Computed values

Ag2Cu2O3 in I41/amd was studied in PBEsol+SOC, where its largest orbital moment on one atom, in size equals 0.006 μB.
infinite-layer NiPrO$_{2}$ was studied in PBEsol+U+SOC (remark: doubtful: the run may have ended in a false, metastable or unconverged electronic or spin state), where its largest orbital moment on one atom, in size equals 2.680 μB.